Simulation summary

L12 TiPt3 (Pm-3m), Zr substituting for Pt, 16.7% Zr
functional: DFT-PBEsol
density of states within about 0.4 eV of the Fermi level: 0.725 states/eV per atom

CoI3 (No. 12), atomically thin sheet, 2 layers
functional: DFT-HSE06
calculated smallest direct gap: 1.816 eV
hole mass (harmonic mean over directions): 0.397 m_e